First-principles data

orthorhombic barium monogermanide in Cmcm, no. 63 by DFT-r2SCAN -> net magnetization 0.0 μB per atom
umangite (Cu<sub>3</sub>Se<sub>2</sub>), (301) slab by DFT-r2SCAN -> work function 5.2 eV
tetragonal cuprous tetrachloroaluminate in P-42c, no. 112 by DFT-r2SCAN -> rigidity modulus 8 GPa, modulus of elasticity in tension 20 GPa
Hf6N in P-31c, (0001) surface by DFT-r2SCAN -> surface energy γ 2.2 J m⁻²